First-principles data

Q: What does r²SCAN give for Mg2PdPt (I4/mmm)?
A: The colour CIELAB (L*) is 84, the colour CIELAB (a*) is 0.00, the colour CIELAB (b*) is 8 and the colour CIELAB (C*) is 8.

Task: estimate the r²SCAN result for Au4 Ca1 La3 (I4/mmm).
Answer: colour CIELAB (L*) 84, colour CIELAB (a*) -8, colour CIELAB (b*) 27 and colour CIELAB (C*) 28

Q: What does r²SCAN give for Ag1 Al1 Ga1 (I4mm)?
A: The colour CIELAB (L*) is 92, the colour CIELAB (a*) is 0.00, the colour CIELAB (b*) is -2 and the colour CIELAB (C*) is 2.

Task: estimate the r²SCAN result for Pt1 Sc6 Zn5 (Cmmm).
Answer: colour CIELAB (L*) 74, colour CIELAB (a*) 0.00, colour CIELAB (b*) 5 and colour CIELAB (C*) 5

Task: estimate the r²SCAN result for Ta10Ge6C (P-31m).
Answer: colour CIELAB (L*) 79, colour CIELAB (a*) -2, colour CIELAB (b*) 7 and colour CIELAB (C*) 7

Q: What does r²SCAN give for Ba1 La1 Pd2 (P2₁/m)?
A: The colour CIELAB (L*) is 73, the colour CIELAB (a*) is 2, the colour CIELAB (b*) is 4 and the colour CIELAB (C*) is 5.

Q: What does r²SCAN give for Cu1 Sc6 Zn5 (Cmmm)?
A: The colour CIELAB (L*) is 74, the colour CIELAB (a*) is 0.00, the colour CIELAB (b*) is 2 and the colour CIELAB (C*) is 2.

Q: What does r²SCAN give for Cu5 Ge2 Mg1 (P4/mmm)?
A: The colour CIELAB (L*) is 82, the colour CIELAB (a*) is -3, the colour CIELAB (b*) is -2 and the colour CIELAB (C*) is 4.

Q: What does r²SCAN give for C3 Ta2 Zr1 (Immm)?
A: The colour CIELAB (L*) is 64, the colour CIELAB (a*) is 16, the colour CIELAB (b*) is 12 and the colour CIELAB (C*) is 19.

Task: estimate the r²SCAN result for Ca2 Pt1 Sn2 (C2/m).
Answer: colour CIELAB (L*) 71, colour CIELAB (a*) 5, colour CIELAB (b*) -6 and colour CIELAB (C*) 8

Q: What does r²SCAN give for Ba1 In2 Y1 (P4/mmm)?
A: The colour CIELAB (L*) is 82, the colour CIELAB (a*) is -1, the colour CIELAB (b*) is 6 and the colour CIELAB (C*) is 6.

Q: What does r²SCAN give for Ag1 Cu1 Ga2 Sc4 (R-3m)?
A: The colour CIELAB (L*) is 74, the colour CIELAB (a*) is -1, the colour CIELAB (b*) is 5 and the colour CIELAB (C*) is 5.

Task: estimate the r²SCAN result for Ge3 La2 Ni1 (Pmm2).
Answer: colour CIELAB (L*) 74, colour CIELAB (a*) 3, colour CIELAB (b*) 2 and colour CIELAB (C*) 4

Task: estimate the r²SCAN result for La2 P4 Sc1 Zr1 (P2/m).
Answer: colour CIELAB (L*) 69, colour CIELAB (a*) -1, colour CIELAB (b*) 0.00 and colour CIELAB (C*) 2

Q: What does r²SCAN give for Lu2In (P63/mmc)?
A: The colour CIELAB (L*) is 77, the colour CIELAB (a*) is 6, the colour CIELAB (b*) is 6 and the colour CIELAB (C*) is 9.

Task: estimate the r²SCAN result for Ga4 La3 Zn2 (C2/m).
Answer: colour CIELAB (L*) 74, colour CIELAB (a*) 0.00, colour CIELAB (b*) -1 and colour CIELAB (C*) 1